Simulation summary

Formula & Functional & Formation energy [eV/atom] \\
\hline
stannite Cu2CdSnTe4 & PET-OMat-S (machine-learned potential) & -0.2 \\